Compound & Space group & Case & Theory & Remark & Result & lab value \\
\hline
Na$_{3}$Ca$_{2}$BiO$_{6}$ & Fddd & neutral calcium vacancy defect, supercell size: 24 atoms & WC & - & total spin magnetic moment of the cell 2 μB; maximum local spin moment 0.304 μB & - \\
(110) ZnPo surface & F$\bar{4}$3m & film 20.0 angstroms in thickness & DFT (r2SCAN) & - & calculated E$_{g}$^dir 0.713 eV & - \\
Pd$_{5}$SnGe & P4/mmm & neutral palladium vacancy defect (11-fold site), supercell size: 28 atoms & hybrid DFT (HSE06) & - & density of states N(E) averaged over approximately E$_{F}$ ± 0.4 eV 0.192 states/eV per atom & - \\
AgGaTe$_{2}$ & P$\bar{4}$m2 & neutral native gallium interstitial, 32 atoms per supercell, pure elements as reference & mBEEF & doubtful: it includes the strain energy of another functional's geometry & E$_{f}$ 1.29 eV & - \\
La$_{4}$Ir$_{4}$ZnPd$_{3}$ & P2/m & - & PET-OMAD-S (machine-learned potential) & - & E$_{form}$ -0.75 eV/atom & - \\
zircon-type ZrSiO$_{4}$ & - & gallium incorporated on the zirconium sublattice, site fraction 1/6 & DSH & doubtful: the moment doesn't fit the electron count, so bands are partly filled on this k-mesh & calculated widest band gap in the vicinity of the Fermi level 5.830 eV; calculated energy gap between occupied and unoccupied states 0.000 eV; total spin magnetic moment of the cell 0.750 μB; maximum local spin moment 0.097 μB & undoped ZrSiO4 (body-centred tetragonal, I41/amd): band gap 6.5 eV (approximate) \\
Nb$_{4}$O$_{5}$ & P4$_{2}$/nmc & fluorine incorporated on the oxygen sublattice (site 1 of 2), site fraction 1/20 & DFT-PBEsol & - & density of states N(E) averaged over approximately E$_{F}$ ± 0.4 eV 0.279 states/eV per atom & - \\
Ca$_{2}$HfZrSb$_{4}$ & P2/m & neutral zirconium antisite on the hafnium site, supercell size: 32 atoms & DFT (r2SCAN) & - & density of states N(E) averaged over approximately E$_{F}$ ± 0.4 eV 0.213 states/eV per atom & - \\